When the (010) surface of YCuSTe (space group P21/c) (7.4 Å film) is calculated with HSE, the surface energy per unit area is 0.76 J/m^2.

We ran r²SCAN on Cd2 Ge1 Pt2 Si1 (space group Pmc2_1) and found that its V/N is 17.5 A^3/atom.

We ran r2SCAN+D3(BJ)-ATM on a substitutional Bi impurity at the Sn site in Hf1 Pd9 Sn2 (space group P4/mmm) (1-in-4 replacement) and found that its D(E) averaged from about 0.4 eV below to about 0.4 eV above EF is 0.250 states/eV per atom.

We ran HSE on niobyl arsenate (NbAsO5) (space group P4/n) and found that its V/N is 12.9 A^3/atom.

We ran r²SCAN on the (010) surface of PtNi2 (space group C2/m) (7.3 Å film) and found that its surface energy per unit area is 2.31 J/m^2.

When CsH2PO4 (space group Fdd2) is calculated with vdW-DF2, the CBM effective mass is 0.45 mₑ.

When the (100) surface of B4 Hf1 Nb2 (space group Immm) (7.9-Å-thick slab) is calculated with r²SCAN, the workfunction is 4.02 eV.

When Al2 Au1 Ga1 Y3 Zn2 (space group Amm2) is calculated with MACE-MPA-0 (machine-learned potential), the E_form is -0.60 eV atom⁻¹.

When neutral In on the Ga site (site 1 of 2) in As5 Ga2 In4 P1 (space group Pm) (24-site supercell, all Δμ = 0 relative to the elemental phases) is calculated with GGA-PBEsol, the formation energy is 0.24 eV.

We ran r²SCAN on the (110) surface of Bi2 Ga1 In6 (space group C2/m) (9.3-Å-thick slab) and found that its D(E) averaged from about 0.2 eV below to about 0.2 eV above EF is 0.409 states/eV per atom.

When a substitutional Cd impurity at the In site in In1 Ir1 Y2 (space group P4/mmm) (1-in-8 replacement) is calculated with r²SCAN, the D(E) averaged from about 0.4 eV below to about 0.4 eV above EF is 0.521 states/eV per atom.

We ran HSE on the (100) surface of Co4 Sn6 Y1 (space group I-42m) (9.9-Å-thick slab) and found that its calculated VBM–CBM gap is 0.00 eV.